Tricarbonyl(trimethylenemethane)ruthenium adsorbed on a full inhibitor layer of 1,3-dimethylimidazol-2-ylidene (bound by IMe → C5H7N2* + ½ H2; 3.4 per nm²), less one molecule per cell, on TiN (100), bare (lateral cell area: 1.78 nm²) was studied in transition-state theory on optB88-vdW//r2SCAN+rVV10 (remark: not checked against measurements; with estimated vibrations), where its Arrhenius Ea for molecular desorption at 250 °C equals 0.78 eV, its log10 k_des (k_des in s⁻¹) for desorption of the intact molecule at 150 °C equals 8.3, its log10 k_des (k_des in s⁻¹) for desorption of the intact molecule at 250 °C equals 10.1 and its log10 k_des (k_des in s⁻¹) for desorption of the intact molecule at 350 °C equals 11.3.
MoCl5 adsorbed on a full inhibitor layer of aniline (bound by aniline → aniline*; 0.9 per nm²) on Al2O3 (amorphous, 7.2 surface F per nm²) (lateral cell area: 1.11 nm²) was studied in transition-state theory on r2SCAN+rVV10 (remark: not checked against measurements; one patch of a glass that a learned potential made; the slab has a lower form; with estimated vibrations), where its Arrhenius Ea for molecular desorption at 400 °C equals 0.97 eV, its log10 A (s⁻¹), molecular desorption, 400 °C equals 18.6, its log10 k_des (k_des in s⁻¹) for desorption of the intact molecule at 250 °C equals 9.2, its log10 k_des (k_des in s⁻¹) for desorption of the intact molecule at 400 °C equals 11.3 and its log10 k_des (k_des in s⁻¹) for desorption of the intact molecule at 550 °C equals 12.6.
Within transition-state theory on rev-vdW-DF2//r2SCAN+rVV10, tricarbonyl(cycloheptatriene)molybdenum adsorbed on a full inhibitor layer of aniline (bound by aniline → C6H6N* + ½ H2; 2.7 per nm²), less one molecule per cell, on W (110), bare (lateral cell area: 1.48 nm²) (remark: not checked against measurements; with estimated vibrations) is found to have an Arrhenius Ea for molecular desorption at 250 °C of 1.33 eV, a log10 k_des (k_des in s⁻¹) for desorption of the intact molecule at 150 °C of 5.7, a log10 k_des (k_des in s⁻¹) for desorption of the intact molecule at 250 °C of 8.8 and a log10 k_des (k_des in s⁻¹) for desorption of the intact molecule at 350 °C of 10.8.
Within transition-state theory on rev-vdW-DF2//r2SCAN+rVV10, tricarbonyl(trimethylenemethane)ruthenium adsorbed on a full inhibitor layer of 3-hexyne (bound by hexyne → C6H10*; 0.6 per nm²) on amorphous-like RuO2 layer on Ru(0001) with 3.8 surface OH per nm² (modelling Ru's native oxide) (lateral cell area: 1.57 nm²) (remark: not checked against measurements; its electronic state is in doubt; one patch of a glass that a learned potential made; with estimated vibrations) is found to have an Arrhenius Ea for molecular desorption at 250 °C of 0.67 eV, a log10 k_des (k_des in s⁻¹) for desorption of the intact molecule at 150 °C of 9.6, a log10 k_des (k_des in s⁻¹) for desorption of the intact molecule at 250 °C of 11.1 and a log10 k_des (k_des in s⁻¹) for desorption of the intact molecule at 350 °C of 12.1.
Within transition-state theory on rev-vdW-DF2//r2SCAN+rVV10, HfCl4 adsorbed on a full inhibitor layer of 1-hexene (bound by BuCHCH2 → C6H11* + ½ H2; 2.7 per nm²), less one molecule per cell, on Cu (111), bare (lateral cell area: 1.48 nm²) (remark: not checked against measurements; the inhibitors move aside, over an unknown barrier; with estimated vibrations) is found to have an Arrhenius Ea for molecular desorption at 250 °C of 1.10 eV, a log10 k_des (k_des in s⁻¹) for desorption of the intact molecule at 150 °C of 3.7, a log10 k_des (k_des in s⁻¹) for desorption of the intact molecule at 250 °C of 6.2 and a log10 k_des (k_des in s⁻¹) for desorption of the intact molecule at 350 °C of 7.9.
Within transition-state theory on optB88-vdW//r2SCAN+rVV10, MoO2Cl2 adsorbed on a full inhibitor layer of pyridine (bound by pyridine → C5H4N* + ½ H2; 4.6 per nm²) on Mo (110), bare (lateral cell area: 1.54 nm²) (remark: not checked against measurements; it binds more strongly between the inhibitors; the adsorbed precursor is ionized, so this holds only at about one per cell; with estimated vibrations) is found to have an Arrhenius Ea for molecular desorption at 400 °C of 1.12 eV, a log10 k_des (k_des in s⁻¹) for desorption of the intact molecule at 250 °C of 5.6, a log10 k_des (k_des in s⁻¹) for desorption of the intact molecule at 400 °C of 8.1 and a log10 k_des (k_des in s⁻¹) for desorption of the intact molecule at 550 °C of 9.6.
Hydridodimethylaluminium adsorbed on bare Ru(0001) (1.01 nm² cell) was studied in transition-state theory on r2SCAN+rVV10, where its Arrhenius Ea for molecular desorption at 250 °C equals 2.94 eV, its log10 A (s⁻¹), molecular desorption, 250 °C equals 18.8, its log10 k_des (k_des in s⁻¹) for desorption of the intact molecule at 150 °C equals -16.2, its log10 k_des (k_des in s⁻¹) for desorption of the intact molecule at 250 °C equals -9.5, its log10 k_des (k_des in s⁻¹) for desorption of the intact molecule at 350 °C equals -5.0 and its log10 k_des (k_des in s⁻¹) for desorption of the intact molecule at 450 °C equals -1.7.
HfCl4 adsorbed on a full inhibitor layer of ethanol (bound by EtOH + OH* → C2H5O* + H2O; 3.4 per nm²), less one molecule per cell, on amorphous MoO3 with 4.1 OH per nm² (a model of molybdenum's native oxide) (1.46 nm² cell) was studied in transition-state theory on HSE06-D3(BJ)//r2SCAN+rVV10 (remark: not checked against measurements; one patch of a glass that a learned potential made; with estimated vibrations), where its Arrhenius Ea for molecular desorption at 250 °C equals 1.40 eV, its log10 k_des (k_des in s⁻¹) for desorption of the intact molecule at 150 °C equals 1.1, its log10 k_des (k_des in s⁻¹) for desorption of the intact molecule at 250 °C equals 4.3 and its log10 k_des (k_des in s⁻¹) for desorption of the intact molecule at 350 °C equals 6.5.
Within transition-state theory on optB88-vdW//r2SCAN+rVV10, bis(N,N'-diisopropylacetamidinato)manganese adsorbed on a full inhibitor layer of (dimethylamino)trimethylsilane (bound by SiMe3(NMe2) + H* → SiC3H9* + C2H7N; 0.7 per nm²) on methyl-functionalized amorphous SiO2 (model of SiOCH) with 2.8 Si-CH3/nm² and 1.4 OH/nm² (lateral cell area: 1.45 nm²) (remark: not checked against measurements; one patch of a glass that a learned potential made; the slab may have a lower form; with estimated vibrations) is found to have an Arrhenius Ea for molecular desorption at 250 °C of 1.30 eV, a log10 k_des (k_des in s⁻¹) for desorption of the intact molecule at 150 °C of 4.4, a log10 k_des (k_des in s⁻¹) for desorption of the intact molecule at 250 °C of 7.4 and a log10 k_des (k_des in s⁻¹) for desorption of the intact molecule at 350 °C of 9.4.
Within transition-state theory on rev-vdW-DF2//r2SCAN+rVV10, HfCl4 adsorbed on a full inhibitor layer of imidazole (bound by imidazole + OH* → C3H3N2* + H2O; 3.3 per nm²) on amorphous HfO2 with 6.7×10¹⁴ OH/cm² (lateral cell area: 1.19 nm²) (remark: not checked against measurements; one patch of a glass that a learned potential made; with estimated vibrations) is found to have an Arrhenius Ea for molecular desorption at 250 °C of 1.92 eV, a log10 k_des (k_des in s⁻¹) for desorption of the intact molecule at 150 °C of -4.3, a log10 k_des (k_des in s⁻¹) for desorption of the intact molecule at 250 °C of 0.0 and a log10 k_des (k_des in s⁻¹) for desorption of the intact molecule at 350 °C of 3.0.
Within transition-state theory on HSE06-D3(BJ)//r2SCAN+rVV10, H2 adsorbed on Cu2O(100) with 5.6 bridging OH per nm² (a model of copper's native oxide), carrying the product of Mo(cht)(CO)3 → Mo(cht)(CO)2* + CO (1.43 nm² cell) (remark: not checked against measurements; the reference surface relaxed to a lower form) is found to have an Arrhenius Ea for molecular desorption at 250 °C of 0.03 eV, a log10 k_des (k_des in s⁻¹) for desorption of the intact molecule at 150 °C of 12.2, a log10 k_des (k_des in s⁻¹) for desorption of the intact molecule at 250 °C of 12.3, a log10 k_des (k_des in s⁻¹) for desorption of the intact molecule at 350 °C of 12.3 and a log10 k_des (k_des in s⁻¹) for desorption of the intact molecule at 450 °C of 12.3.
Tricarbonyl(trimethylenemethane)ruthenium adsorbed on a full inhibitor layer of phenol (bound by phenol → C6H5O* + H*; 1.7 per nm²) on amorphous Si3N4 with 4.3 NH2 and 4.3 NH per nm² (1.16 nm² cell) was studied in transition-state theory on r2SCAN+rVV10 (remark: not checked against measurements; one patch of a glass that a learned potential made; the slab has a lower form; with estimated vibrations), where its Arrhenius Ea for molecular desorption at 250 °C equals 0.65 eV, its log10 A (s⁻¹), molecular desorption, 250 °C equals 17.6, its log10 k_des (k_des in s⁻¹) for desorption of the intact molecule at 150 °C equals 9.8, its log10 k_des (k_des in s⁻¹) for desorption of the intact molecule at 250 °C equals 11.3 and its log10 k_des (k_des in s⁻¹) for desorption of the intact molecule at 350 °C equals 12.3.